Within r²SCAN, K2Sr2Ir2O9 (P-3m1) is found to have a density of 6.05 g/cm³ and a cohesive energy of 4.70 eV/atom.
RhSCl (P63mc) was studied in r²SCAN+D4, where its density equals 4.93 g/cm³.
Cs2FeCrF8 (P-62m) was studied in r²SCAN+rVV10, where its density equals 4.32 g/cm³, its energy above competing phases equals 6 meV/atom and its cohesive energy equals 4.47 eV/atom.
Within r²SCAN, KLa2NbO6 (P-31m) (no spin) is found to have a density of 3.95 g/cm³ and a cohesive energy of 6.31 eV/atom.
Cu2BeSiTe4 (I-4) was studied in r²SCAN+rVV10, where its density equals 5.67 g/cm³ and its cohesive energy equals 3.57 eV/atom.
BaMnAsH (P4/nmm) was studied in r²SCAN, where its density equals 5.12 g/cm³, its energy above competing phases equals -37 meV/atom and its cohesive energy equals 3.51 eV/atom.
Within r²SCAN+rVV10, Rb2Tl8S5 (I422) is found to have a density of 7.32 g/cm³ and a cohesive energy of 2.97 eV/atom.
Ta9S (P4/nmm) was studied in r²SCAN+rVV10, where its density equals 15.65 g/cm³, its energy above competing phases equals 21 meV/atom, its cohesive energy equals 8.03 eV/atom and its states at Fermi level equals 0.97 per eV per atom.
Within r²SCAN+U, Ca2FeMoO6 (P21/c) is found to have a density of 4.66 g/cm³ and an energy above competing phases of 15 meV/atom.
Rh (Fm-3m) was studied in r²SCAN, where its density equals 12.46 g/cm³, its energy above competing phases equals 0 meV/atom, its cohesive energy equals 5.44 eV/atom and its states at Fermi level equals 1.24 per eV per atom. Measurements on it find a density of 12.41 g/cm³ (wrought metal) and a cohesive energy of 5.75 eV per atom (tabulated as surface binding energy, taken equal to cohesive energy).
Zn2(PO4)(OH) (P-1) was studied in r²SCAN+rVV10, where its density equals 4.23 g/cm³, its energy above competing phases equals -20 meV/atom and its cohesive energy equals 4.57 eV/atom. Experimentally, it has a density of 4.11 g/cm³ (tarbuttite, calculated from X-ray cell).
Within r²SCAN+U, MnInO3 (R3) is found to have a density of 6.30 g/cm³ and an energy above competing phases of 85 meV/atom.